Computed values

With r²SCAN+U+rVV10, we obtain for VTiKBr₆ (C2/c, monoclinic) a magnetic polarization J of 0.17 T. With r²SCAN, we obtain for Hf4PtGa (P4/mcc) a magnetic polarization J of 0.023 T and a spin polarization ratio at the Fermi level of 1 %. With r²SCAN, we obtain for Cs2InPu3O12 (R-3m) a magnetic polarization J of 0.18 T. With r²SCAN, we obtain for Co₃FeTa₂ (R-3m, rhombohedral) a magnetic polarization J of 1.09 T and a spin polarization ratio at the Fermi level of 3 %. Calculations on Zn₂₀Fe₂Zr (Fd-3m, cubic) with r²SCAN yield a magnetic polarization J of 0.10 T and a spin polarization ratio at the Fermi level of -12 %. With r²SCAN, we obtain for Cr₃NiAg₂Se₈ (R-3m, rhombohedral) a magnetic polarization J of 0.33 T and a spin polarization ratio at the Fermi level of 52 %. With r²SCAN, we obtain for Pa₃SrBa₄O₁₂ (Im-3m, cubic) a magnetic polarization J of 0.011 T and a spin polarization ratio at the Fermi level of 33 %. Calculations on PtNi₈Co₆ (R-3, rhombohedral) with r²SCAN yield a magnetic polarization J of 1.24 T and a spin polarization ratio at the Fermi level of -71 %. Calculations on Zn₂Pd₆Ni (Fmmm, orthorhombic) with r²SCAN yield a magnetic polarization J of 0.14 T and a spin polarization ratio at the Fermi level of -36 %. With r²SCAN, we obtain for PtRh₄Co (P4/mmm, tetragonal) a magnetic polarization J of 0.54 T and a spin polarization ratio at the Fermi level of 8 %. With r²SCAN, we obtain for Eu₇Cl₂F₁₂ (P-6, hexagonal) a magnetic polarization J of 1.70 T. With r²SCAN, we obtain for AmHF₁₀B₂ (P2₁/m, monoclinic) a magnetic polarization J of 0.41 T. Calculations on RhFe₄Mo (F-43m, cubic) with r²SCAN yield a magnetic polarization J of 1.40 T and a spin polarization ratio at the Fermi level of -47 %. With r²SCAN, we obtain for Pa₄PSe₂S (P2/m, monoclinic) a magnetic polarization J of 0.13 T and a spin polarization ratio at the Fermi level of 44 %. Calculations on AgCoMnCl6 (P-31c) with r²SCAN+U yield a magnetic polarization J of 0.41 T and a spin polarization ratio at the Fermi level of 100 %. With r²SCAN, we obtain for AmN (Fm-3m) a magnetic polarization J of 2.23 T and a spin polarization ratio at the Fermi level of 100 %.